According to TASK, O-vacancy defect near the interface of an amorphous HfO2 film on amorphous Al2O3 (z = 5.0 Å into a-Al2O3 (z = 0 at interface 1), bonding neighbors: 3 Al) (remark: one site in one model; a metastable level in HSE06; includes a wider rearrangement of the stack; a lower state of another sort isn't counted; not converged with the cell's size; an unsure charge correction; a lower structure may be missing; the same calculation in HSE06 missed its lab check) has a (+2/+1) charge transition level above the VBM of amorphous HfO2 of 3.32 eV.

At the HSE06 level, V_O–N complex near the a-HfO2/a-SiO2 interface, model 2 (0.3 Å from interface 1 on the amorphous HfO2 side) (remark: one site in one model; the glass itself may hold the carrier; the passivant doesn't stay bonded at the defect; includes a wider rearrangement of the stack; its depth differs with its charge; this method missed its lab check) shows a (+5/+4) charge transition level above the VBM of amorphous HfO2 of 0.77 eV.